DFT results

With DFT (LDA), we obtain for a (110)-oriented surface of chalcopyrite CdSiAs2 (6.3-Å-thick slab) a valence band maximum below the vacuum level of 5.20 eV.